Formula, Space group, System, Theory, Remark, Result
tetragonal Al5AuTe8, P-42m, -, r2SCAN+rVV10 and r2SCAN, -, k²_max (thickness-shear mode) 0.4 %; largest effective transverse piezoelectric coefficient of a clamped film 0.14 C m⁻²; max. energy harvesting FoM 0.2 GPa
monoclinic VCsS2, C2/c, at a temperature of 600 K, r2SCAN+rVV10, -, "median vg (heat carriers, highest-κ direction) 2.2 km s⁻¹; median phonon lifetime (heat-carrying modes, κ_max direction) 1.2 ps"
lisitsynite (KSi2BO6), -, -, r²SCAN, signs depend on the cell's orientation, Pockels tensor component r52 0.26 pm/V; Pockels tensor component r41 0.24 pm/V; Pockels tensor component r63 0.11 pm/V
orthorhombic Sn2Al2Ba3, Immm, -, r²SCAN, -, plasma energy ħω_p along a 2.6 eV; b-axis plasma energy 2.1 eV; ωp (E ∥ c) 0.66 eV
rhombohedral ZnK4P2, R-3m, free carriers (electrons), r2SCAN+SOC, -, thermopower S with 1e+18 carriers/cm³ at 600 K -431 uV/K; thermopower S with 1e+19 carriers/cm³ at 600 K -239 uV/K; thermopower S with 1e+20 carriers/cm³ at 600 K -86 uV/K
rhombohedral VAg3Se3S, R3m, -, r2SCAN and r2SCAN+rVV10, signs depend on the cell's orientation, ionic part of the EO coefficient r13 0.28 pm/V; ionic part of the EO coefficient r33 -0.18 pm/V; ionic part of the EO coefficient r51 -0.08 pm/V; ionic part of the EO coefficient r22 0.10 pm/V
orthorhombic CuNd2RbS4, Cmcm, at a temperature of 300 K, r²SCAN, -, lattice thermal conductivity along the a axis 3.2 W m⁻¹ K⁻¹; κL along b 1.8 W m⁻¹ K⁻¹; lattice thermal conductivity along the c axis 2.0 W m⁻¹ K⁻¹
tetragonal LaSbTe, P4/nmm, -, PBEsol+SOC, -, root mean square electron velocity on the Fermi surface 0.88 ×10⁶ m/s; electron–phonon coupling-weighted log-average phonon energy ħω_log 10 meV; Allen–Dynes root-mean-square phonon frequency ω2 12 meV; electron-phonon coupling constant λ times mean square phonon energy 51 meV²; phonon energy at 50% of the integrated e-ph coupling strength λ 11 meV; ħω_max 18 meV
monoclinic SnZnSbP, Cc, free carriers (electrons), HSE06+SOC, -, "(PF/τ)_max (300 K, abs(S) ≥ 100 μV/K) 7.2 ×10¹⁰ W/(m K² s); (PF/τ)_max (600 K, abs(S) ≥ 100 μV/K) 52 ×10¹⁰ W/(m K² s)"
barylite-1O (Be2BaSi2O7), -, -, r²SCAN, -, formation energy per atom -3.16 eV per atom
Cr2NiB2, Immm, at 300 K, r²SCAN, -, median MFP of heat-carrying phonons 62 nm; median group velocity of heat-carrying phonons 4.6 km s⁻¹; median lifetime of heat-carrying phonons 12 ps
hexagonal CoK6Se4, P63mc, -, r2SCAN+rVV10, -, isochoric specific heat capacity (298 K) 0.437 J/g·K
tetragonal Si2BP, I-42d, at a temperature of 300 K, r²SCAN, -, frequency at which the normalised accumulated lattice thermal conductivity for 100 nm crystallites reaches 50% 187 1/cm; frequency at which the normalised accumulated lattice thermal conductivity for 100 nm crystallites reaches 90% 355 1/cm
monoclinic AuCsS3, C2/c, at a temperature of 300 K, r2SCAN+rVV10, -, "median phonon group velocity (heat-carrying modes, minimum-κ direction) 1.0 km s⁻¹; median phonon lifetime (heat-carrying modes, minimum-κ direction) 6.9 ps"
trigonal HgMgS2, P3m1, -, r²SCAN, -, large-polaron binding energy for holes 55 meV; Fröhlich binding energy for electrons 23 meV
Ag6PdF12, R-3, -, r²SCAN, -, root-mean-square displacement of Ag along one axis at 298 K 0.135 Å; root-mean-square displacement of Pd along one axis at 298 K 0.109 Å; root-mean-square displacement of F along one axis at 298 K 0.169 Å
tetragonal Y4Na5Si4O16F, I-4, mobile holes (h⁺), HSE06+SOC, "The holes are so heavy that they may hop rather than move in bands, which the calculation assumes", thermopower S with 1e+18 carriers/cm³ at 600 K 836 uV/K; thermopower S with 1e+19 carriers/cm³ at 600 K 638 uV/K; thermopower S with 1e+20 carriers/cm³ at 600 K 440 uV/K; thermopower S with 1e+21 carriers/cm³ at 600 K 243 uV/K
tetragonal Pt3CaP, P4/nmm, -, r²SCAN, -, ħω_max 58 meV
CdZnS2, Pna21, -, r²SCAN, signs depend on the cell's orientation, piezoelectric modulus d15 8.6 pC/N; piezoelectric modulus d24 7.7 pC/N; piezoelectric modulus d31 2.7 pC/N; piezoelectric modulus d32 3.1 pC/N; piezoelectric modulus d33 -5.2 pC/N
Ba3Sr3As4P2, P-62m, electrons, r2SCAN+SOC, "The undoped crystal's own electrons and holes change the coefficient by 10 μV/K or more up to 10¹⁸ per cm³ at 600 K and up to 10¹⁹ at 900 K, and the second set's often at heavier doping and lower temperature too. Those values hang on the gap, and on giving electrons and holes the same relaxation time. r2SCAN usually makes a gap too narrow. HSE06 gives these bands a gap of 0.87 eV", thermopower S with 1e+18 carriers/cm³ at 600 K -498 uV/K; thermopower S with 1e+19 carriers/cm³ at 600 K -327 uV/K; thermopower S with 1e+20 carriers/cm³ at 600 K -157 uV/K; thermopower S with 1e+21 carriers/cm³ at 600 K -71 uV/K
Zn2NF, I-42d, -, r²SCAN, -, highest LO frequency of the IR-active modes 750 1/cm
MgGeSb2, I-42d, -, r2SCAN and r2SCAN+rVV10, -, highest LO frequency of the IR-active modes 275 1/cm
TaRu3, Pm-3m, -, r²SCAN, -, ħω_max 26 meV
pyrochlore Pt2Y2O7, -, -, r²SCAN, -, electron polaron coupling constant α 1.73; electron polaron binding energy 80 meV; polaron-renormalized electron effective mass 1.7 m0; Frohlich coupling strength for holes 2.03; hole polaron stabilization energy 94 meV; polaron effective mass mp* (holes) 2.4 m0